amorphous In-Ga-Zn-O (In:Ga:Zn = 1:3:6), O atom (bonded to 1 In, 1 Ga and 2 Zn; 2.66 Å from the defect) at an O vacancy holding two H (charge 0; as two H on metals; the missing O was bonded to 1 Ga and 3 Zn; nearest metals Ga at 1.9 Å, Zn at 2.0 Å, Zn at 2.0 Å, Zn at 2.3 Å and Ga at 3.4 Å) by r2SCAN (remark: not checked against measurements; a learned potential made the glass; with the core hole its sign may differ) => initial-state O 1s binding-energy shift (relative to its element's mean in the defect-free film) 0.58 eV, initial-state O 1s binding-energy shift (relative to the same atom without the defect) 0.08 eV